HCOOH* → COOH* + H* on Rh(211) precovered with 1.7 hfac nm⁻², 1.78 nm² cell, hfac: hexafluoroacetylacetonate
functional: harmonic transition-state theory on r2SCAN+rVV10//rev-vdW-DF2
remark: the same calculation in rev-vdW-DF2 missed its lab check on clean surfaces' barriers; the layer has a lower arrangement that the search missed; the search may have missed a lower arrangement of the layer; the saddle is mainly another motion than the bond's breaking; the slab's lower magnetic state isn't used
log10 of the forward rate constant in s⁻¹ (200 °C): 8.1
log10 of the forward rate constant in s⁻¹ (300 °C): 8.9
log10 of the forward rate constant in s⁻¹ (400 °C): 9.5
log10 of the backward rate constant in s⁻¹ (300 °C, per site at unit coverages): 1.8

polar orthorhombic (Pca21) ZrO2 with uncompensated vacancies on 1.56% of the O sites, clamped to the polar phase's (001) plane at -2% biaxial strain, in its own lowest orientation, Zr32O63 cell
functional: r2SCAN+rVV10
effective coordination number of Zr: 6.6
mean bond length of Zr: 2.145 Å
effective coordination number of O: 3.4
mean bond length of O: 2.143 Å

Al(CH₃)Cl₂/Ni₂Al₃(101̄1) (Al-terminated)
functional: optB88-vdW//rev-vdW-DF2
remark: the same calculation in rev-vdW-DF2 missed its lab check on binding energies
harmonic free energy of adsorption at 10 Pa (200 °C): -1.14 eV
harmonic free energy of adsorption at 10 Pa (300 °C): -0.88 eV
harmonic free energy of adsorption at 10 Pa (400 °C): -0.63 eV

initially clean (010) facet of α-phase MoO₃ with HCl adsorbed to a surface density of 7.0 × 10¹⁴ molecules/cm², reaction HCl(g) → HCl(surface, split or whole), 1.29 nm² slab cell
functional: rev-vdW-DF2//r2SCAN+rVV10
remark: not checked against measurements; a rebuilt layer, which a real surface needn't reach; the slab may be too thin
mean reaction energy (from zero up to this coverage): -0.38 eV
mean reaction energy (from 5.4 per nm² up to this coverage): -0.58 eV

Ge(100)-(2×1), with one I on each dimer atom, etch step (*Ge)2(*GeI)GeI + H2O(g) + H2O(g) → (*Ge)2(*GeI)Ge(OH) + HI(g) + H2O(g) (H2O replacing I, with a second H2O as the proton's relay), 1.28 nm² cell
functional: r2SCAN+rVV10
length of the new Ge-O bond in the product: 1.77 Å

fluorinated m-HfO₂(1̄11) at a coverage of 18.3 F atoms nm⁻², C atom (bonded to H, 2 C and Mg; C-C 1.42 Å, C-Mg 2.31 Å; one of 5 alike) of intact adsorbed MgCp2, adsorbed at a surface density of 0.76 × 10¹⁴ per cm²
functional: HSE06 ΔSCF on r2SCAN+rVV10 geometries
remark: not checked against measurements; the surface is metastable, as it has a lower form; partly dissociated, with a bond stretched by over 18%; a bond of the surface opens
core-level C 1s binding-energy shift (relative to C bonded to H, 2 C and Mg in gaseous MgCp2): 0.72 eV

diamond cubic Si [Fd-3m], Se on Si's site next to Sn on Si's site, net spin 0 μB at charge +2 and 1 μB at charge +1
functional: DD-r2SCAN
remark: such values missed their lab check
emission width at 0 K (electron capture at charge +2): 0.06 eV
emission width at 0 K (hole capture at charge +1): 0.07 eV

Ni [Fm3̄m, cubic], freestanding 3 nm (111) film, 15 atomic layers thick, [101̄] transport at 300 K, states projected onto atom-centered spheres
functional: GGA-PBEsol
share of the ballistic conductance (layer 7 from the top): 6.7 %
share of the ballistic conductance (layer 8 from the top): 6.7 %

SiH₃CH₃ on iPr-dad-precovered Ni/Si-terminated NiSi(111) (0.6 iPr-dad/nm²), 1.54 nm² cell, iPr-dad: 1,4-diisopropyl-1,4-diazabutadiene
functional: r2SCAN+rVV10//rev-vdW-DF2
remark: the same calculation in rev-vdW-DF2 missed its lab check on clean surfaces; an adsorbed state may be short-lived; the clean surface's cell may differ in width
change in adsorption energy from the clean surface (positive if weaker): 0.03 eV

ScAl [Pm-3m], Si migration by the vacancy mechanism, starting from Si on Sc's site and a vacancy of Sc, whose lowest pair has Si moved to Al's site
functional: PBEsol on r2SCAN geometries
remark: not checked against measurements; the whole cell distorts, so it may depend on the cell's size; activation energies built on it missed their lab check
migration barrier (in all three dimensions): 1.32 eV
top of the highest hop in which the guest moves (above the lowest guest-vacancy pair): 1.43 eV

amorphous InGaZnO_x (In/Ga/Zn molar ratio 2/1/3), O atom (bonded to 4 In at 2.08 to 2.40 Å), defect-free, melt-quenched sample 6
functional: r²SCAN
remark: such values missed their lab check; a learned potential made the glass
quadrupole coupling C_Q of ¹⁷O: -2.37 MHz
field-gradient asymmetry η: 0.49

bare a-Al₂O₃, surface Al atom (bonded to 5 O; 2.4 Å below the adsorbate-free surface's top heavy atom; one of 2 alike) beside intact adsorbed pyridine, adsorbed at a surface density of 0.90 × 10¹⁴ per cm²
functional: r2SCAN ΔSCF on r2SCAN+rVV10 geometries
remark: one small patch, and a learned potential made the glass; a bond of the surface opens
core-level Al 2p3/2 binding-energy shift (relative to the substrate's own line): 0.13 eV
initial-state part of the Al 2p3/2 shift (relative to the substrate's own line): 0.04 eV
final-state (screening) part of the Al 2p3/2 shift (relative to the substrate's own line): 0.09 eV